DFT results

| compound | space group | system | method | remark | result |
|---|---|---|---|---|---|
| Cu1 Ga3 Ir4 La2 | P-4m2 | - | AM05 | - | electronic density of states near the Fermi level (within about 0.4 eV) 0.472 states/eV per atom |
| S8 Ta1 V1 W2 | P3m1 | neutral vanadium interstitial, cell size N_atoms = 36 | rVV10 | - | electronic density of states near the Fermi level (within about 0.4 eV) 0.464 states/eV per atom; spin polarisation in the vicinity of the Fermi level -1.18 %; total magnetization of the cell 6.609 μB; highest spin moment of any atom 2.689 μB |
| Ag7 Au3 Zn1 | P3 | Zn(Ag)[0] defect (next to 9 Ag and 3 Au), cell size N_atoms = 33 | HSE06 hybrid DFT | doubtful | electronic density of states near the Fermi level (within about 0.4 eV) 0.217 states/eV per atom |
| Rh7 Sn1 | Fm-3m | Pb(Sn) defect, 1 out of 4 | r2SCAN meta-GGA | - | electronic density of states near the Fermi level (within about 0.4 eV) 1.054 states/eV per atom |
| Ag5 Al10 Cd1 | Cm | well-separated dopants | vdW-DF-cx | - | electronic density of states near the Fermi level (within about 0.4 eV) 0.342 states/eV per atom |
| Fe7 Ga1 N2 | Fm-3m | V(N)[0] defect, cell size N_atoms = 40 | SCAN+rVV10 | - | electronic density of states near the Fermi level (within about 0.4 eV) 0.696 states/eV per atom; spin polarisation in the vicinity of the Fermi level -64.32 %; highest spin moment of any atom 3.075 μB |
| C3 Cr1 Ta2 | P-3m1 | Nb(Cr) defect, 1 out of 8 | r2SCAN+rVV10 | - | electronic density of states near the Fermi level (within about 0.4 eV) 0.274 states/eV per atom; spin polarisation in the vicinity of the Fermi level 0.21 %; total magnetization of the cell 16.52 μB; highest spin moment of any atom 2.363 μB |
| Mo1 Te8 Ti2 Zr1 | - | V(Ti)[0] defect in a sheet, cell size N_atoms = 24 | r2SCAN meta-GGA | not the ground state | electronic density of states near the Fermi level (within about 0.4 eV) 0.454 states/eV per atom; spin polarisation in the vicinity of the Fermi level 25.36 %; highest spin moment of any atom 1.520 μB |